Computed values

## the reaction CH2OH* → CHOH* + H* on Ru(10-11)
harmonic transition-state theory on r2SCAN+rVV10//rev-vdW-DF2 results
remark: the same calculation in rev-vdW-DF2 missed its lab check on barriers
lg(k_fwd/s⁻¹) at 200 °C: 10.5
lg(k_fwd/s⁻¹) at 300 °C: 11.0
lg(k_fwd/s⁻¹) at 400 °C: 11.3
log10 of the reverse rate constant in s⁻¹ at 300 °C, per site at unit coverages: 6.8

## *Mo(CO)6 + *O → *Mo(CO)5 + *CO2 on Mo(111)
harmonic transition-state theory on optB88-vdW//rev-vdW-DF2 results
remark: the same calculation in rev-vdW-DF2 missed its lab check on barriers; a lower minimum lies just before the saddle
log10 of the forward reaction rate per site in s⁻¹ at unit coverages and 200 °C: -0.5
log10 of the forward reaction rate per site in s⁻¹ at unit coverages and 300 °C: 2.0
log10 of the forward reaction rate per site in s⁻¹ at unit coverages and 400 °C: 3.8

## dissociation of adsorbed NH3 to adsorbed NH2 and H on Rh(111) with 1.9 preadsorbed acetylacetonate ligands per nm², 1.57 nm² cell, acac: acetylacetonate
harmonic transition-state theory on r2SCAN+rVV10//rev-vdW-DF2 results
remark: the same calculation in rev-vdW-DF2 missed its lab check on clean surfaces' barriers; the slab's lower magnetic state isn't used
lg(k_fwd/s⁻¹) at 200 °C: -0.9
lg(k_fwd/s⁻¹) at 300 °C: 1.6
lg(k_fwd/s⁻¹) at 400 °C: 3.4
log10 of the reverse rate constant in s⁻¹ at 300 °C, per site at unit coverages: 3.4

## scission of surface-bound CCHCHCO into surface-bound CHCHC and CO on Ir(211)
harmonic transition-state theory on rev-vdW-DF2 results
remark: this method missed its lab check on barriers
lg(k_fwd/s⁻¹) at 200 °C: 10.9
lg(k_fwd/s⁻¹) at 300 °C: 11.4
lg(k_fwd/s⁻¹) at 400 °C: 11.7
log10 of the reverse rate constant in s⁻¹ at 300 °C, per site at unit coverages: -1.2

## the reaction Ti(NH)I3* → Ti(NH)I2* + I* on N/Ti-terminated TiN(100)
harmonic transition-state theory on RPBE//rev-vdW-DF2 results
lg(k_fwd/s⁻¹) at 200 °C: 8.7
lg(k_fwd/s⁻¹) at 300 °C: 9.4
lg(k_fwd/s⁻¹) at 400 °C: 9.9
log10 of the reverse rate constant in s⁻¹ at 300 °C, per site at unit coverages: 8.9